First-principles data

Crystal  Space group  Theory  Result  measured
Nb2TaSiGe5  C2  DFT-r2SCAN  density 8.827 g/cm³; mean distance to the nearest neighbour 2.633 Å; lattice constant a 4.946 Å; lattice constant b 8.565 Å; lattice constant c 6.733 Å; β of the conventional cell 90.08 °  -
CoFe$_3$Gd$_4$Si$_4$  I-42m, #121  DFT-PBEsol  density 7.739 g/cm³; mean distance to the nearest neighbour 2.495 Å; lattice constant a 5.613 Å; lattice constant c 13.18 Å; mean distance from the Co site to its 4 nearest neighbours 2.311 Å  -
In$_4$PAsSb$_2$  Pmm2, #25  DFT-r2SCAN  density 5.419 g/cm³; mean distance to the nearest neighbour 2.699 Å  -
In$_2$Te$_3$ (diindium tritelluride)  Fddd, #70  DFT-PBEsol  density 6.508 g/cm³; mean distance to the nearest neighbour 2.902 Å; lattice constant a 8.214 Å; lattice constant b 12.04 Å; lattice constant c 25.28 Å; mean distance from the In site to its 6 nearest neighbours 2.989 Å  In2Te3 (F-43m): density = 5.8 g/cm³